Computed values

Within DFT (r2SCAN), C$_2$Hf$_4$N$_3$Zr (space group I4mm) is found to have a mean atomic volume of 12 Å³ per atom.

A Co-for-Ru substitution (Co$_{\mathrm{Ru}}$) in AgF$_6$Ru (space group P$\bar{3}$1c) (on 1 of 6 sublattice sites) was studied in optB88-vdW, where its net spin magnetic moment per cell equals 17 Bohr magnetons and its largest on-site spin moment equals 1.942 Bohr magnetons.